First-principles data

crystal & space group & system & theory & mean atomic volume [Å³ per atom] \\
\hline
GaAl2P3 & Imm2 & at 4 GPa & vdW-DF3-opt2 & 20 \\